Computed values

With PBE, we obtain for HgK₂SiSe₄ (No. 82) an electron effective mass m* of 0.31 mₑ.